monoclinic Ti<sub>6</sub>VMoC<sub>6</sub>N<sub>2</sub> [Pm, monoclinic] by r²SCAN => calculated E<sub>g</sub> 0.00 eV
monoclinic In<sub>6</sub>NPAs<sub>4</sub> [Pm, monoclinic], Se replacing As (site 2 of 4), substituted fraction x = 1/8 by r²SCAN => a 5.844 Å, length of lattice vector b 4.182 Å, unit-cell edge length c 12.64 Å, doped-site bond distance d<sub>avg</sub>, averaged over the 4 nearest neighbours 2.749 Å, ΔV<sub>atom</sub>/V<sub>atom</sub> 1.139 %
HfTa2Nb2C5 [R-3m], Ti substituting for Ta, 1 in 8 by SevenNet-l3i5 (machine-learned potential) => energy of substitution -0.90 eV
monoclinic intermetallic Ta<sub>10</sub>Nb [C2/m, monoclinic], (001) face, 21.3 Å slab by HSE12s => calculated E<sub>g</sub> 0.00 eV
Sr2SnO4 [Pbam], neutral Sr vacancy, 28-atom cell, from the pure elements by HSE (remark: doubtful: it includes the strain energy of another functional's geometry) => defect formation energy 9.16 eV
tetragonal intermetallic BaAu<sub>2</sub>GaAl [I-4m2, tetragonal], neutral interstitial H atom, pure-element reservoirs, 25-atom supercell by HSE (remark: doubtful: it includes the strain energy of another functional's geometry) => defect formation energy -0.15 eV
intermetallic AuCu<sub>8</sub>, slab model of the (101) surface, ≈10-Å-thick layer, film plane {311} in the underlying cubic frame, outermost Cu exchanged for Mn by GGA-PBEsol => net spin moment 0.91 μB/atom
MgY2Rh3 [P-3m1], Pd substituting for Rh (next to 4 Mg and 4 Y), 1 in 18 by vdW-DF2 => mean density of states in a window of roughly ±0.4 eV centred on E<sub>F</sub> 0.363 states/eV per atom
orthorhombic strontium gold phosphide SrAuP [Immm, orthorhombic], (100) face, 6.4 Å slab by r²SCAN => avg. NN distance r<sub>NN</sub> 2.648 Å, slab thickness between the outermost nuclei 4.573 Å, shortest nearest-neighbor distance 2.161 Å
monoclinic intermetallic Pd<sub>5</sub>Ag<sub>2</sub> [C2/c, monoclinic], (001) face, 3.6 Å slab by GGA-PBEsol => specific surface energy 1.75 J/m^2
trigonal KBiS<sub>2</sub> (potassium bismuth disulfide) [P-3m1, trigonal], (10-10) face, 10.5 Å slab by PET-OMat-S+D3(BJ) (machine-learned potential) => specific surface energy 0.50 J/m^2
hexagonal intermetallic ScPtNiGa [P6<sub>3</sub>mc, hexagonal], (10-10) face, 3.6 Å slab by HISS+SOC (remark: doubtful: it includes the strain energy of another functional's geometry) => specific surface energy 2.17 J/m^2
cubic intermetallic Mg<sub>2</sub>NiCu [Fm-3m, cubic] by GGA-PBEsol => mean density of states in a window of roughly ±0.4 eV centred on E<sub>F</sub> 0.438 states/eV per atom
monoclinic strontium indium germanide Sr<sub>3</sub>In<sub>4</sub>Ge<sub>2</sub> [C2/m, monoclinic], (110) face, 8.6 Å slab by HSE => calculated E<sub>g</sub> 0.00 eV
hexagonal intermetallic Ta<sub>4</sub>Rh<sub>3</sub> [P6/mmm, hexagonal], neutral interstitial N atom, 28 atoms per supercell by GGA-PBEsol (remark: doubtful: the average over energy may be far from the value at the Fermi level itself, and can even change the other way) => mean density of states in a window of roughly ±0.4 eV centred on E<sub>F</sub> 0.658 states/eV per atom
orthorhombic RhGeO<sub>4</sub> [Cmmm, orthorhombic], (010) face, 12.6 Å slab by vdW-DF3-opt1 => WF 6.91 eV
Au3In3Sn2 [Pmm2] by GGA-PBEsol (remark: without LO-TO splitting) => highest-frequency Γ mode without LO–TO splitting 118 cm⁻¹
Fe2CoNi3 [Cmmm], (100) surface, 5.2 Å film by r²SCAN => specific surface energy 2.59 J/m^2
tetragonal NbGeAs [P4/nmm, tetragonal], (100) face, 7.1 Å slab by GGA-PBEsol => mean density of states in a window of roughly ±0.2 eV centred on E<sub>F</sub> 0.648 states/eV per atom
tetragonal strontium bismuth oxide Sr<sub>5</sub>Bi<sub>2</sub>O<sub>2</sub> [P4/mmm, tetragonal] by SevenNet-0 (machine-learned potential) => bulk modulus K 39 GPa
tetragonal intermetallic ZrTi<sub>3</sub>PdAu [I4/mmm, tetragonal] by PET-OMat-S (machine-learned potential) (remark: doubtful: it relaxed to a cell whose proportions differ from the given one's by over 8%) => aggregate shear-wave velocity V<sub>S</sub> 2.031 km/s, Debye temperature (elastic) 261.1 K
intermetallic CuSn<sub>2</sub>, slab model of the (001) surface, t ≈ 12 Å, outermost Sn atoms replaced with Sb by HSE (remark: doubtful) => WF 4.56 eV
niobium trisulphide-I [P-1, triclinic], Ge replacing S (site 4 of 6), substituted fraction x = 1/24 by r2SCAN+rVV10 => a 5.013 Å, length of lattice vector b 6.703 Å, unit-cell edge length c 9.228 Å, doped-site bond distance d<sub>avg</sub>, averaged over the 4 nearest neighbours 2.711 Å, ΔV<sub>atom</sub>/V<sub>atom</sub> 0.068 %
orthorhombic iron cobalt silicide FeCoSi [Pnma, orthorhombic], (010) face, 3.7 Å slab by DFT-LDA (remark: doubtful: it includes the strain energy of another functional's geometry) => specific surface energy 2.73 J/m^2
trigonal vanadium titanium tantalum carbide VTiTaC<sub>3</sub> [P3m1, trigonal], neutral Ti monovacancy, 24 atoms per supercell by r²SCAN => mean density of states in a window of roughly ±0.4 eV centred on E<sub>F</sub> 0.321 states/eV per atom
intermetallic Ta<sub>2</sub>Rh<sub>2</sub>In, slab model of the (001) surface, thickness: approx. 8 Å, indexing: ordered cell, substitution: V for outermost Ta by rVV10 => net spin moment 0.92 μB/atom
r-boron nitride [R3m, rhombohedral], neutral interstitial H atom, 64 atoms per supercell by r2SCAN+rVV10 => total spin magnetic moment of the cell 1 μ_B, maximum local spin moment 0.049 μ_B
tetragonal intermetallic TaPtZn<sub>2</sub> [P4mm, tetragonal], (110) face, 6.0 Å slab by r²SCAN => specific surface energy 1.85 J/m^2
rhombohedral Sn<sub>3</sub>TeSe<sub>8</sub> [R-3m, rhombohedral], 2D slab, N = 2 layers by DFT-LDA (remark: doubtful: the gap is so narrow that the bands may be crossed or inverted) => calculated direct gap E<sub>g</sub>,dir 0.657 eV
tetragonal intermetallic Sc<sub>3</sub>Cu<sub>2</sub>Zn [P4/mmm, tetragonal], Al replacing Zn, substituted fraction x = 1/4 by PET-OMat-S (machine-learned potential) => energy of substitution -0.15 eV
Cu₃K₂RbAs₂ [R3̄m], Ge(As) defect, 1 of 8 replaced by GGA-PBEsol (remark: doubtful) => total spin magnetic moment of the cell 0.400 μ_B, maximum local spin moment 0.063 μ_B
orthorhombic Sn<sub>3</sub>Ge<sub>3</sub>Si<sub>2</sub> [Pmm2, orthorhombic], Mn replacing Si (next to 2 Ge and 2 Sn), substituted fraction x = 1/8 by r2SCAN+rVV10 (remark: doubtful: the moment doesn't fit the electron count, so bands are partly filled on this k-mesh) => total spin magnetic moment of the cell 3.667 μ_B, maximum local spin moment 3.904 μ_B